{"compound": "amorphous In-Zn oxide (In:Zn = 2:1)", "system": "In atom (bonded to 5 O at 2.07 to 2.39 Å), defect-free, quenched sample 5", "method": "LAK on r2SCAN geometries", "remark": "such values missed their lab check, which had only other elements; a learned potential made the glass", "quadrupole coupling C_Q of ¹¹⁵In [MHz]": 142}
{"compound": "amorphous In-Ga-Zn-O (In:Ga:Zn = 3:1:1)", "system": "In atom (bonded to 5 O and 1 H; to 5 O without the defect; 2.44 Å from the defect) at an O vacancy with one H 2.7 Å away (charge -1; as H on metal; the missing O was bonded to 4 In; the metals nearest to the vacant site are In at 1.9 Å, In at 2.3 Å, In at 2.6 Å, In at 2.7 Å and In at 2.8 Å)", "method": "HSE06 on r2SCAN geometries", "remark": "such values missed their lab check, which had only other elements; a learned potential made the glass; it may ionize in a larger cell; metals trap two of the electrons, and in HSE06 such forms are almost never as stable as charge +1", "quadrupole coupling C_Q of ¹¹⁵In [MHz]": -191}
{"compound": "amorphous In-Ga-O with In:Ga = 3:1", "system": "In atom (bonded to 5 O and 1 H; to 6 O without the defect; 2.30 Å from the defect) at an O vacancy holding one H (charge -1; as H on metal; the missing O was bonded to 2 In and 2 Ga; nearest metals Ga at 1.8 Å, In at 2.3 Å, In at 2.6 Å, Ga at 3.4 Å and Ga at 3.5 Å)", "method": "HSE06 on r2SCAN geometries", "remark": "such values missed their lab check, which had only other elements; a learned potential made the glass; the structure isn't a minimum in HSE06; it may ionize in a larger cell; metals trap two of the electrons, and in HSE06 such forms are almost never as stable as charge +1; includes a lasting rearrangement of the glass", "quadrupole coupling C_Q of ¹¹⁵In [MHz]": -228}
{"compound": "amorphous In-Ga-Zn-O (In:Ga:Zn = 2:3:1)", "system": "In atom (bonded to 6 O; 2.86 Å from the defect) at interstitial H (charge -1; as a hydroxyl; nearest metals In at 2.6 Å, Ga at 2.8 Å, In at 2.9 Å, Ga at 3.0 Å and In at 3.1 Å)", "method": "r2SCAN", "remark": "such values missed their lab check, which had only other elements; a learned potential made the glass; metals trap two of the electrons, and in HSE06 such forms are almost never as stable as charge +1; includes a lasting rearrangement of the glass", "quadrupole coupling C_Q of ¹¹⁵In [MHz]": 232, "field-gradient asymmetry η": 0.60}
{"compound": "amorphous In-Ga-Zn-O (In:Ga:Zn = 4:2:3)", "system": "In atom (bonded to 5 O; 2.58 Å from the defect) at an O vacancy with one H 2.2 Å away (charge -1; as H on metal; the missing O was bonded to 1 In, 1 Ga and 2 Zn; the metals nearest to the vacant site are Zn at 1.4 Å, Ga at 1.5 Å, Zn at 2.0 Å, In at 2.4 Å and Zn at 3.4 Å)", "method": "HSE06 on r2SCAN geometries", "remark": "such values missed their lab check, which had only other elements; a learned potential made the glass; it may ionize in a larger cell; metals trap two of the electrons, and in HSE06 such forms are almost never as stable as charge +1", "quadrupole coupling C_Q of ¹¹⁵In [MHz]": -166}
{"compound": "non-crystalline In2O3", "system": "In atom (bonded to 6 O; 3.62 Å from the defect) at interstitial H (charge +1; as a hydroxyl; nearest metals In at 2.6 Å, In at 2.6 Å, In at 2.6 Å, In at 2.7 Å and In at 2.8 Å)", "method": "HSE06 on r2SCAN geometries", "remark": "such values missed their lab check, which had only other elements; a learned potential made the glass", "quadrupole coupling C_Q of ¹¹⁵In [MHz]": 178}
{"compound": "amorphous In-Ga-Zn oxide (In:Ga:Zn = 4:1:1)", "system": "In atom (bonded to 5 O at 2.05 to 2.50 Å), defect-free, quenched sample 6", "method": "LAK on r2SCAN geometries", "remark": "such values missed their lab check, which had only other elements; a learned potential made the glass", "quadrupole coupling C_Q of ¹¹⁵In [MHz]": -304}
{"compound": "amorphous In-Ga-Zn-O (In:Ga:Zn = 3:2:1)", "system": "In atom (bonded to 6 O; 3.94 Å from the defect) at interstitial H (charge +1; as a hydroxyl; nearest metals Zn at 2.4 Å, In at 2.5 Å, Zn at 2.5 Å, Ga at 2.6 Å and Zn at 2.7 Å)", "method": "r2SCAN", "remark": "such values missed their lab check, which had only other elements; a learned potential made the glass", "quadrupole coupling C_Q of ¹¹⁵In [MHz]": 250, "field-gradient asymmetry η": 0.49}
{"compound": "amorphous In-Ga-Zn-O (In:Ga:Zn = 10:1:1)", "system": "In atom (bonded to 6 O; 3.57 Å from the defect) at an O vacancy with one H 3.3 Å away (charge -1; as H on metal; the missing O was bonded to 2 Ga and 1 Zn; the metals nearest to the vacant site are Ga at 1.6 Å, In at 2.0 Å, Ga at 2.2 Å, Zn at 3.3 Å and In at 3.7 Å)", "method": "HSE06 on r2SCAN geometries", "remark": "such values missed their lab check, which had only other elements; a learned potential made the glass; it may ionize in a larger cell; metals trap two of the electrons, and in HSE06 such forms are almost never as stable as charge +1; includes a lasting rearrangement of the glass", "quadrupole coupling C_Q of ¹¹⁵In [MHz]": 155}
{"compound": "amorphous In-Ga oxide (In:Ga = 2:1)", "system": "In atom (with a share of the trapped electrons; neighbours O at 2.16, 2.25, 2.25 and 2.27 Å; nearest metal In at 2.86 Å; 1.89 Å from the defect) at an O vacancy holding one H (charge -1; as H on metal; the missing O was bonded to 3 In and 1 Ga; nearest metals In at 1.9 Å, Ga at 2.1 Å, In at 2.1 Å, In at 2.6 Å and In at 3.3 Å)", "method": "LAK on r2SCAN geometries", "remark": "such values missed their lab check, which had only other elements; a learned potential made the glass; the structure isn't a minimum in HSE06; it may ionize in a larger cell; metals trap two of the electrons, and in HSE06 such forms are almost never as stable as charge +1", "quadrupole coupling C_Q of ¹¹⁵In [MHz]": 132, "field-gradient asymmetry η": 0.77}
{"compound": "amorphous In-Ga-Zn oxide (In:Ga:Zn = 1:2:1)", "system": "In atom (bonded to 5 O and 1 H; to 6 O without the defect; 1.97 Å from the defect) at an O vacancy holding one H (charge +1; as H on metal; the missing O was bonded to 2 In, 1 Ga and 1 Zn; nearest metals Zn at 2.0 Å, In at 2.2 Å, In at 2.3 Å, Ga at 2.5 Å and In at 3.3 Å)", "method": "HSE06 on r2SCAN geometries", "remark": "such values missed their lab check, which had only other elements; a learned potential made the glass", "quadrupole coupling C_Q of ¹¹⁵In [MHz]": 170}
{"compound": "amorphous In-Zn-O with In:Zn = 5:1", "system": "In atom (bonded to 6 O at 2.05 to 2.28 Å), defect-free, quenched sample 6", "method": "LAK on r2SCAN geometries", "remark": "such values missed their lab check, which had only other elements; a learned potential made the glass", "quadrupole coupling C_Q of ¹¹⁵In [MHz]": 184}
{"compound": "amorphous In-Zn oxide (In:Zn = 1:1)", "system": "In atom (bonded to 6 O at 2.16 to 2.21 Å), defect-free, quenched sample 6", "method": "LAK on r2SCAN geometries", "remark": "such values missed their lab check, which had only other elements; a learned potential made the glass", "quadrupole coupling C_Q of ¹¹⁵In [MHz]": 172}
{"compound": "amorphous In-Ga-Zn oxide (In:Ga:Zn = 2:1:3)", "system": "In atom (bonded to 6 O; 3.99 Å from the defect) at an O vacancy (charge 0; the missing O was bonded to 1 Ga and 3 Zn; nearest metals Ga at 1.6 Å, Zn at 1.7 Å, Zn at 1.9 Å, Zn at 2.4 Å and Zn at 3.4 Å)", "method": "HSE06 on r2SCAN geometries", "remark": "such values missed their lab check, which had only other elements; a learned potential made the glass", "quadrupole coupling C_Q of ¹¹⁵In [MHz]": 217}
{"compound": "amorphous In-Zn oxide (In:Zn = 1:2)", "system": "In atom (bonded to 5 O at 2.10 to 2.33 Å), defect-free, quenched sample 5", "method": "r2SCAN with semicore states", "remark": "such values missed their lab check, which had only other elements; a learned potential made the glass", "quadrupole coupling C_Q of ¹¹⁵In [MHz]": -152}
{"compound": "amorphous InGaZnO4", "system": "In atom (bonded to 5 O; 3.02 Å from the defect) at an O vacancy holding one H (charge -1; as H on metal; the missing O was bonded to 3 In; nearest metals In at 1.7 Å, In at 1.8 Å, In at 2.2 Å, Zn at 3.1 Å and In at 3.2 Å)", "method": "LAK on r2SCAN geometries", "remark": "such values missed their lab check, which had only other elements; a learned potential made the glass; it may ionize in a larger cell; metals trap two of the electrons, and in HSE06 such forms are almost never as stable as charge +1", "quadrupole coupling C_Q of ¹¹⁵In [MHz]": 309}
{"compound": "amorphous In-Ga oxide (In:Ga = 1:5)", "system": "In atom (bonded to 4 O and 1 H; to 5 O without the defect; 1.80 Å from the defect) at interstitial H (charge -1; as H on metal; nearest metals Ga at 1.7 Å, In at 1.8 Å, Ga at 2.3 Å, In at 2.8 Å and Ga at 3.6 Å)", "method": "LAK on r2SCAN geometries", "remark": "such values missed their lab check, which had only other elements; a learned potential made the glass; usually not the lowest form at this charge", "quadrupole coupling C_Q of ¹¹⁵In [MHz]": -243}
{"compound": "amorphous In-Ga-Zn-O (In:Ga:Zn = 1:1:4)", "system": "In atom (bonded to 5 O; to 6 O without the defect; 2.41 Å from the defect) at an O vacancy (charge 0; the missing O was bonded to 1 In and 3 Zn; nearest metals Zn at 1.5 Å, Zn at 1.6 Å, Zn at 1.6 Å, In at 2.4 Å and Zn at 3.6 Å)", "method": "HSE06 on r2SCAN geometries", "remark": "such values missed their lab check, which had only other elements; a learned potential made the glass", "quadrupole coupling C_Q of ¹¹⁵In [MHz]": -231}
{"compound": "amorphous In-Ga-Zn oxide (In:Ga:Zn = 5:1:3)", "system": "In atom (neighbours O at 2.06, 2.11, 2.24, 2.26 and 2.44 Å; H at 1.86 Å; nearest metal Zn at 3.13 Å; 1.86 Å from the defect) at an O vacancy holding two H (charge +2; as one H on metal and a hydroxyl; the missing O was bonded to 2 In and 2 Zn; nearest metals In at 1.9 Å, Zn at 2.1 Å, Zn at 2.2 Å, In at 2.6 Å and Zn at 3.7 Å)", "method": "LAK on r2SCAN geometries", "remark": "such values missed their lab check, which had only other elements; a learned potential made the glass", "quadrupole coupling C_Q of ¹¹⁵In [MHz]": 285, "field-gradient asymmetry η": 0.87}